Computed values

compound	system	method	result
the transition state of the gas-phase oxidative addition Rh(CH2CHCH2)(CO)2 + HCl → RhH(CH2CHCH2)Cl(CO)2	singlet path	ωB97X-D3(BJ)	length of the Cl-H bond being cleaved 1.74 Å; Mayer bond order of the breaking Cl–H bond 0.33; length of the forming Rh–Cl bond 2.51 Å; Mayer bond order between the bond-forming Rh and Cl atoms 0.61; length of the forming Rh–H bond 1.59 Å; Mayer bond order between the bond-forming Rh and H atoms 0.58
gas-phase HCl activation by W(CO)$_5$ through oxidative addition to yield WHCl(CO)$_5$	-	ωB97X-D3(BJ)	chlorine–hydrogen distance across the broken bond in the product 4.00 Å; Mayer bond index for the cleaved Cl-H bond in the product 0.03; W-Cl distance in the product (new bond) 2.46 Å; product Mayer bond order for the newly created W–Cl bond 0.85; W-H distance in the product (new bond) 1.72 Å; product Mayer bond order for the newly created W–H bond 0.67
transition state of the gas-phase oxidative addition Ru(chd)(CO)2 + HCl → RuH(chd)Cl(CO)2	singlet path, step 2 of 2; chd: 1,3-cyclohexadiene	ωB97X-D3(BJ)	chlorine–hydrogen distance for the bond that the reaction cleaves 1.64 Å; Cl-H MBO (bond broken on reaction) 0.38; Ru–Cl distance (bond formed in the reaction) 2.49 Å; Mayer bond order (MBO) of the Ru–Cl bond created during the reaction 0.59; Ru–H distance (bond formed in the reaction) 1.65 Å; Mayer bond order (MBO) of the Ru–H bond created during the reaction 0.50